Calculated properties

Calculations on the (1 1 0) surface of Ag$_{4}$CuAl$_{3}$ in P2/m (9.8 Å thin film) with LDA (remark: doubtful: it includes the strain energy of another functional's geometry) yield a surface energy per unit area of 1.18 J m-2.

Calculations on NbMo2Si6 in C222 with AM05 yield a density of states N(E) averaged over approximately E$_{F}$ ± 0.4 eV of 0.271 states/eV per atom.

With PET-MAD-S 1.6+D3(BJ) (machine-learned potential), we obtain for a sheet of tetragonal BiOBr in P4/nmm (3 layers) a cleaving energy of 0.35 J m-2.

Calculations on the (0 1 0) surface of MgAl$_{2}$GeO$_{6}$ in C2/c (10.2 Å thin film) with HISS (remark: doubtful: it includes the strain energy of another functional's geometry) yield a surface energy per unit area of 1.61 J m-2.

With rVV10, we obtain for a nanosheet of SbAsO$_{3}$ in P2$_{1}$/c (layer count 2) a cleaving energy of 0.46 J m-2.

Calculations on NbIr in Pmma with r2SCAN+rVV10 yield a density of states N(E) averaged over approximately E$_{F}$ ± 0.4 eV of 0.810 states/eV per atom.

Calculations on CsTlIn$_{2}$I$_{4}$ in P2/m with GGA-PBEsol yield a calculated largest eigenvalue gap in the neighborhood of the Fermi level of 1.731 eV and a calculated electronic gap between occupied and empty levels of 1.731 eV.

Calculations on the (100) surface of BaCa in P4/nmm (9.3 Å film) with HSE (remark: doubtful: it includes the strain energy of another functional's geometry) yield a surface energy per unit area of 0.38 J m-2.